AlIn2PSb2 in No. 156 | PET-OMAD-S (machine-learned potential) (remark: without LO-TO splitting) | highest Γ-point phonon frequency: 317 cm-1
CsK3Cl4 in Pm-3m, +0.8% biaxial strain in the (001) plane | DFT (PBE) (remark: without LO-TO splitting) | highest Γ-point phonon frequency: 160 cm-1